{"formula": "intermetallic TaV2Co6Ni3", "sg": "R-3m, No. 166", "xc": "WC", "remark": "doubtful: it includes the strain energy of another functional's geometry", "formation energy referenced to the R-3m phases of VCo2Ni and TaCo2Ni [meV per atom]": 16.31}
{"formula": "intermetallic Ta2VCo6Ni3", "sg": "R3m, No. 160", "xc": "WC", "remark": "doubtful: it includes the strain energy of another functional's geometry", "formation energy referenced to the R-3m phases of VCo2Ni and TaCo2Ni [meV per atom]": 15.07}